Computed values

formula & system & functional & remark & result \\
\hline
reaction Ni(iPr-dad)* → Ni(CH3CH(CH3)NCHCHNC(CH3)CH3)* + H* on Al-terminated Ni2Al3(10-11) & iPr-dad: 1,4-diisopropyl-1,4-diazabutadiene & r2SCAN+rVV10//rev-vdW-DF2 & the same calculation in rev-vdW-DF2 missed its lab check & activation barrier from the adsorbed reactant 0.85 eV \\
the reaction RhF6* → RhF5* + F* on Si-terminated MnP-type RhSi(011) (axes b < a < c) precovered with 7.6 I per nm² & 1.58 nm² cell & rev-vdW-DF2 & this method missed its lab check on clean surfaces' barriers; the layer rearranges into a higher form than its reference, and a lower one may exist & activation barrier from the adsorbed reactant 0.26 eV; energy of the transition state less that on the clean surface, both relative to the gas 1.87 eV \\
I transfer from adsorbed SiFI$_2$ to the Ni/Si-terminated NiSi(010) surface (unit cell with b < a < c) to give SiFI* and I* & - & r2SCAN+rVV10//rev-vdW-DF2 & the same calculation in rev-vdW-DF2 missed its lab check & activation barrier from the adsorbed reactant 0.09 eV \\
reaction NiCp(NO)* → Ni(NO)* + (Cp)* on Al/Ni-terminated NiAl(110) precovered with 2.1 CH3CH(CH2)CH3 per nm² & supercell area of 0.94 nm² & rev-vdW-DF2 & this method missed its lab check on clean surfaces' barriers; a lower path may have been missed; DFT didn't follow the whole path & activation barrier from the adsorbed reactant 2.37 eV; energy of the transition state relative to the gas-phase reactant 0.06 eV \\
reaction Rh(EtCp)(cod)* → Rh(cyclo[C(CHCH3)CHCHCHCH])(cod)* + H* on Rh(111) precovered with 5.7 NH per nm² & 1.57 nm² cell, cod: 1,5-cyclooctadiene & optB88-vdW//rev-vdW-DF2 & the same calculation in rev-vdW-DF2 missed its lab check on clean surfaces' barriers & activation barrier from the adsorbed reactant 1.47 eV \\
Mo((CH$_3$)$_3$CN)2Cl$_2$* -> Mo((CH$_3$)$_3$CN)Cl$_2$* + (CH$_3$)$_3$CN* on Mo(110) with 11.4×10¹⁴ Si cm⁻² preadsorbed & supercell area of 1.75 nm² & RPBE//rev-vdW-DF2 & the surface itself rearranges; an adsorbed state may be short-lived; the barrier may be too high, as the path starts above the reactants' lowest state; the reactant is unbound in this method, so this means little & activation barrier from the adsorbed reactant 0.96 eV \\
the reaction SiH3Cl* → SiH3* + Cl* on Ru/Si-terminated CsCl-type RuSi(110) precovered with 6.2 CO per nm² & 0.97 nm² cell & optB88-vdW//rev-vdW-DF2 & the same calculation in rev-vdW-DF2 missed its lab check on clean surfaces' barriers; it may split as it lands & activation barrier from the adsorbed reactant 0.79 eV \\
reaction Al(C2H5)2(Cp)* → Al(C2H5)(Cp)* + C2H5* on Al/Cu-terminated η2-CuAl(001) (axes b < c < a) & - & optB88-vdW//rev-vdW-DF2 & the same calculation in rev-vdW-DF2 missed its lab check; an adsorbate's ring lies on the surface, and has nearly left its metal & activation barrier from the adsorbed reactant 0.25 eV \\
bond-breaking step HCOOH* → HCO* + OH* on Ru(10$\bar{1}$5) with a pre-adsorbed (Cp) layer of 1.8 nm⁻² & supercell area of 1.69 nm² & r2SCAN+rVV10//rev-vdW-DF2 & the same calculation in rev-vdW-DF2 missed its lab check on clean surfaces' barriers & activation barrier from the adsorbed reactant 0.44 eV; reverse activation barrier from the separately adsorbed products 1.76 eV \\
reaction HfH(NH2)(Cp)* → HfH(NH2)* + (Cp)* on Hf/N-terminated HfN(100) & - & rev-vdW-DF2 & this method missed its lab check; a much lower path may exist; DFT didn't follow the whole path & activation barrier from the adsorbed reactant 1.56 eV \\
reaction Ta(NH2)Cp(CO)2* → TaCp(NH)(CO)2* + H* on N-terminated ε-TaN(10-11) & - & r2SCAN+rVV10//rev-vdW-DF2 & the same calculation in rev-vdW-DF2 missed its lab check & activation barrier from the adsorbed reactant 0.34 eV \\
the reaction Co(EtCp)2* → Co(EtCp)* + (EtCp)* on Co/Si-terminated CoSi2(110) & - & optB88-vdW//rev-vdW-DF2 & the same calculation in rev-vdW-DF2 missed its lab check; DFT didn't follow the whole path & activation barrier from the adsorbed reactant 1.94 eV; energy of the transition state relative to the gas-phase reactant 0.06 eV \\